DFT results

At the r²SCAN+rVV10 with HSE06 band edges level, Fm-3m K2O(110) on Immm RbO(011) shows a valence band lineup (K2O measured from RbO) of -0.00870 eV and a conduction band lineup (K2O measured from RbO) of -0.292 eV. At the r²SCAN+rVV10 with HSE06 band edges level, orthorhombic SrHfO3(001)/cubic ThO2(110) shows a valence band lineup (SrHfO3 measured from ThO2) of -0.290 eV and a conduction band lineup (SrHfO3 measured from ThO2) of -0.579 eV. According to r²SCAN+rVV10, face-centered cubic Au(100) deposited on NaCl-type NaI(100) (remark: this method failed a lab check: work of separation) has a work of separation (WoS) of 0.526 J m-2. According to r2SCAN meta-GGA, amorphous SiO2/HfO2 with an oxide layer of 50% Al and 50% Ta (remark: a learned potential made the glass) has a gate threshold voltage shift of 0.101 V, an additional thickness of 2.63 Å and an energy per cation relative to the crystalline oxide of 0.337 eV. According to r²SCAN+rVV10 with HSE06 band edges, Pm-3m Ti3InN(100) on Fm-3m SrS(100) (remark: this method failed a lab check: a barrier's change between two metals on one substrate) has an electron barrier height of 0.317 eV and a hole barrier height of 3.10 eV. At the r2SCAN meta-GGA level, θ-CuAl2 (I4/mcm) shows a total magnetic moment per atom of 0.00 μ_B/atom. According to r2SCAN meta-GGA, Cd2In3Sn3O12 (I212121, No. 24) has a total magnetic moment per atom of 0.00 μ_B/atom. According to r²SCAN+rVV10, α-GaF3(0001) deposited on cubic CdTe(111)A, fit 2 has a work of separation (WoS) of 1.07 J m-2, a minimum interfacial distance of 2.27 Å and a potential step due to the interface dipole of 1.90 eV. According to r2SCAN meta-GGA, ScFe2SiC (Cmcm, No. 63) has a D_calc of 5.27 g/cc, a cohesion energy of 5.55 eV atom⁻¹ and a D(EF) of 0.356 per eV per atom. According to r²SCAN+rVV10 with HSE06 band edges, orthorhombic perovskite NaMgF3(101)/orthorhombic Y3TaO7(010) has a valence band lineup (NaMgF3 measured from Y3TaO7) of -3.38 eV and a conduction band lineup (NaMgF3 measured from Y3TaO7) of 1.17 eV. According to r²SCAN+rVV10 with HSE06 band edges, P-31m Ta2N(10-10) on Pna21 ZnSiN2(010) (remark: this method failed a lab check: a barrier's change between two metals on one substrate) has an electron barrier height of 2.42 eV and a hole barrier height of 2.46 eV. At the r²SCAN+rVV10 level, cubic TaN(100) deposited on orthorhombic Si2N2O(010) shows a minimum interfacial distance of 1.75 Å and a potential step due to the interface dipole of -2.43 eV. According to r2SCAN meta-GGA, YRe4Si2 (P42/mnm, No. 136) has a mean atomic volume of 16.0 Å^3/atom. At the r²SCAN+rVV10 with HSE06 band edges level, C2/c Li3TaO4(001) on R-3m LiRhO2(10-14) shows a valence band lineup (Li3TaO4 measured from LiRhO2) of -1.90 eV and a conduction band lineup (Li3TaO4 measured from LiRhO2) of 0.878 eV. At the r²SCAN+rVV10 with HSE06 band edges level, a cubic YP(100)/cubic BaO(100) Schottky contact (remark: this method failed a lab check: a barrier's change between two metals on one substrate) shows an electron barrier height of 0.226 eV and a hole barrier height of 3.00 eV. At the r²SCAN with hybrid band edges level, the ZrO1.22N0.52–GaN interface (remark: a learned potential made the glass) shows a hole barrier height of -0.0180 eV.